Computed values

formula; symmetry; functional; net magnetization [μB/atom]
SrClF (strontium fluoride chloride); No. 109; r²SCAN; 0.00
LuMgBC2; No. 129; r²SCAN; 0.00
Li3Sc3Nb2C4; No. 166; PBEsol; 0.00
Cr5Ga; No. 12; r2SCAN+rVV10; 0.00
3R-molybdenum(IV) sulfide; -; vdW-DF3-opt2; 0.00
TiCl3 (titanium(III) chloride); No. 2; PBE; 0.25
SbAs3Se6; No. 4; r2SCAN+rVV10; 0.00
VNF; P42/m; PBE; 0.33
GaPO4 (gallium orthophosphate); No. 5; PBE; 0.00
WSb2O6; No. 7; HSE06; 0.00
RbGdTe4; No. 125; r²SCAN; 0.00
Na2AgHgF7; No. 74; r²SCAN; 0.00